At the r2SCAN+rVV10//rev-vdW-DF2 level, the reaction MoCp2Cl2* → Mo(cyclo[CCHCHCHCH])CpCl2* + H* on Mo(110) precovered with 14.3 Al per nm² (supercell area of 1.75 nm²) (remark: the same calculation in rev-vdW-DF2 missed its lab check on clean surfaces' barriers) shows a forward barrier E$_{a}$,fwd, referenced to the adsorbed reactant of 0.44 eV and an E$_{a}$,app (from the gas-phase reactant) of -1.29 eV.
At the optB88-vdW//rev-vdW-DF2 level, the surface reaction CH$_{3}$CH(CH$_{3}$)OH_ads → CH$_{3}$CH(CH$_{3}$)O_ads + H_ads on Ir(111) with 7.8 × 10¹⁴ cm⁻² of preadsorbed CO (supercell area of 1.03 nm²) (remark: the same calculation in rev-vdW-DF2 missed its lab check on clean surfaces' barriers; the layer rearranges into a higher form than its reference, and a lower one may exist) shows a forward barrier E$_{a}$,fwd, referenced to the adsorbed reactant of 0.81 eV and an E$_{TS}$(covered) − E$_{TS}$(clean), both relative to the gas phase of 0.35 eV.
According to rev-vdW-DF2, the reaction Ru(Me-amd)2(CO)2* → Ru(CH3NC(CH3)NCH2)(Me-amd)(CO)2* + H* on Ru(0001) precovered with 10.1 H per nm² (1.59 nm² cell, Me-amd: N,N'-dimethylacetamidinate) (remark: this method missed its lab check on clean surfaces' barriers; a stray imaginary mode, so a lower structure may lie near; the search may have missed a lower arrangement of the layer) has a forward barrier E$_{a}$,fwd, referenced to the adsorbed reactant of 0.61 eV and an E$_{a}$,app (from the gas-phase reactant) of -3.03 eV.
At the rev-vdW-DF2 level, the reaction Rh(acac)(cod)* → Rh(acac)* + cod* on Rh(211) precovered with 7.9 O per nm² (1.78 nm² cell, acac: acetylacetonate, cod: 1,5-cyclooctadiene) (remark: this method missed its lab check on clean surfaces' barriers; the surface itself rearranges; DFT didn't follow the whole path) shows a forward barrier E$_{a}$,fwd, referenced to the adsorbed reactant of 1.37 eV.